First-principles data

Task: estimate the a mean-field microkinetic model on RPBE//rev-vdW-DF2 (worse than guessing on published processes) result for Mo thermal ALD on Mo(110) with MoBr4 as the precursor and B2H6 as the co-reactant (doses: 10 Pa for 2 s then 100 Pa for 10 s, with 5 s purges) (remark: this model missed its lab check; no growth of Mo, with solid MoB2 favoured; that may be false, as this functional puts deposition too far uphill).
Answer: net Mo growth per cycle (100 °C) 0.019 atoms/nm²